DFT results

| compound | space group | system | theory | remark | result |
|---|---|---|---|---|---|
| Cu2O(100) with 5.6 bridging OH per 100 Å² (model for the native oxide on copper) | - | reaction O-H* + Mo(NtBu)2(NMe2)2 → O-Mo(NtBu)2(NMe2)* + HNMe2 (Mo(NtBu)2(NMe2)2 = bis(tert-butylimido)bis(dimethylamido)molybdenum), 1.43 nm² surface unit cell, gas-phase pressure of 10 Pa | transition-state theory on r²SCAN+rVV10 | this method missed its lab check on sticking probabilities | Arrhenius activation energy of the reaction from the adsorbed state (250 °C) 0.26 eV; log10 of the prefactor of the reaction from the adsorbed state in s⁻¹ (250 °C) 10.8; log10 of the rate constant of the reaction from the adsorbed state in s⁻¹ (250 °C) 8.3; log10 of the reverse rate constant in s⁻¹ (250 °C) 4.3; log10 of the reaction probability per collision (250 °C) -0.6 |
| Zr2Si (dizirconium silicide) | I4/mcm, No. 140 | complex of one Si atom on an Zr site and one Zr vacancy | RPBE | not checked against measurements; its lowest form is Si vacancy plus 2 × Si on Zr's site | binding energy (positive if they attract) (Si vacancy and 2 × Si on Zr's site) 1.62 eV |
| one Sb atom on free-standing monolayer 1H-WSe2 with one Se vacancy in the upper face | - | - | RPBE on r²SCAN+rVV10 geometries | not checked against measurements | barrier to pass through the sheet from where it lands (from above) 6.29 eV; barrier to pass through the sheet from where it lands (from below) 3.87 eV |
| Hf0.5Zr0.5O2 (polar orthorhombic, No. 29) doped with Sc and P on 3.12% and 3.12% of the cation sites respectively | - | fully relaxed Hf15Zr15ScPO64 supercell, one special quasi-random structure | HSE06 | - | mean static permittivity (at fixed strain) 23.3; static permittivity along the long axis a (at fixed strain) 19.8; static permittivity along b (at fixed strain) 24.2; static permittivity along the polar axis c (at fixed strain) 25.8 |
| N vacancy at the 180° domain wall on (10-10) in wurtzite AlN | - | IDB* zigzag wall, q = +3, 185 Å² of wall per defect, wall kept planar as it moves | PBEsol on r²SCAN+rVV10 geometries | not checked against measurements; the path didn't fully converge; uncorrected for its images' field, which can attract the wall | barrier for the wall to step through the defect (easier direction) 3.859 eV; barrier for the wall to step through the defect (harder direction) 4.796 eV; highest overall climb for the wall to pass the defect (easier direction) 6.098 eV; highest overall climb for the wall to pass the defect (harder direction) 6.102 eV |
| gas-phase reaction TaEt → Ta + Et | - | - | a collision-limit estimate on PBE0-D3(BJ) | not checked against measurements; spin-orbit coupling is treated only roughly | log10 of an upper bound on the high-pressure rate constant in s⁻¹ (200 °C) -5.8; log10 of an upper bound on the high-pressure rate constant in s⁻¹ (300 °C) -2.1; log10 of an upper bound on the high-pressure rate constant in s⁻¹ (400 °C) 0.6 |
| originally adsorbate-free Si(100) with buckled dimer rows in p(2×2) order, with 1.7 Cl nm⁻² added by adsorption | - | reaction 1/2 Cl2(g) → Cl(surface), surface area of 1.18 nm² per cell | HSE06//r²SCAN+rVV10 | r2SCAN+rVV10 missed its lab check on metals | mean reaction energy (from zero up to this coverage) -2.67 eV |
| hydroxylated monoclinic ZrO2(-111) with 4.5 bridging OH/nm² | - | reaction OH* + MeSO3H → O3SMe* + H2O (surface group's replacement), A = 1.33 nm² per surface cell | rev-vdW-DF2//r²SCAN+rVV10 | not checked against measurements; no saddle was found; the barrier from the intact adsorbed state is unknown; the product isn't quite the equation's | overall barrier (largest rise from any state to a later one, desorption included) 0.19 eV |
| SiF* dissociation to F* + Si* over Si-terminated NiSi2(111) | - | - | RPBE//rev-vdW-DF2 | - | activation barrier from the adsorbed reactant 0.52 eV |
| a single K adatom on Cu(100) | - | - | r²SCAN+rVV10 | this method missed its lab check on metal adatoms | adsorption energy from the free atom (negative if bound) -2.316 eV |
| α-Al2O3 | R-3c | interstitial Fe, charge 0, spin 1, about S6 symmetry, nucleus: O with 4 Al at 1.85 to 2.05 Å and 1 Fe at 2.13 Å, 2.13 Å from the atom with the most spin, mean of 6 alike | r²SCAN on HSE06 geometries | in a test radical the isotropic part was over 25% off the all-electron value | isotropic ¹⁷O hyperfine coupling a -19.8 MHz; axial ¹⁷O hyperfine coupling b (A∥ = a + 2b) -3.19 MHz |
| MoO2(CH3C(O)CC(CH3)O)(acac) adsorbed on Mo(110) | - | acac: acetylacetonate | rev-vdW-DF2 | close to its periodic image, so may depend on the cell's size | shortest bond from adsorbate Mo to surface Mo 2.46 Å; shortest bond from adsorbate C to surface Mo 2.14 Å; shortest bond from adsorbate O to surface Mo 2.07 Å; longest C-C bond length within the adsorbate 1.52 Å; longest C-O bond length within the adsorbate 1.45 Å; longest Mo-O bond length within the adsorbate 2.21 Å |
| the reaction Co(EtCp)2* → Co(cyclo[C(CHCH3)CHCHCHCH])(EtCp)* + H* on Al/Co-terminated CoAl(110) precovered with 1.9 CH3CH(CH2)CH3 per nm² | - | 1.6 nm² cell | rev-vdW-DF2 | the program warned about an electronic state | C-H distance in the transition state (breaking bond) 1.55 Å; magnitude of the transition state's imaginary frequency (rigid slab) 972 cm-1; net Bader charge on the adsorbate in the transition state -0.45 e; zero-point correction to the forward barrier -0.15 eV |
| N on O's site in amorphous In-Zn oxide (In:Zn = 1:1) | - | at an O site originally bonded to Zn at 1.97 Å, Zn at 1.98 Å, Zn at 2.02 Å, In at 2.21 Å | HSE06 | a learned potential made the glass; not checked against measurements, and a related check on crystals missed; a single hole may be bound too weakly; one site in one model | transition level below conduction band (+1/0) 0.47 eV; transition level below conduction band (0/-1) 0.67 eV; transition level above valence band (+1/0) 1.40 eV; transition level above valence band (0/-1) 1.20 eV |
| a-In–Ga–Zn–O with cation ratio In:Ga:Zn = 1:1:4 | - | O atom (bonded to 1 In, 1 Ga and 1 Zn; 2.89 Å from the defect) at an O vacancy (charge 0; the missing O was bonded to 2 Ga and 1 Zn; nearest metals Ga at 1.4 Å, Ga at 1.6 Å, Zn at 1.7 Å, Ga at 3.1 Å and Ga at 3.5 Å) | r2SCAN | such values missed their lab check; a learned potential made the glass; the sign means little, as η is near 1 | quadrupole coupling C_Q of ¹⁷O -3.25 MHz; field-gradient asymmetry η 0.90 |
| gas-phase dissociative electron attachment e⁻ + GeH3(iPr) → GeH3⁻ + iPr | - | - | PBE0-D3(BJ)//ωB97X-D3(BJ) | not checked against measurements | thermochemical threshold energy at 0 K 1.32 eV |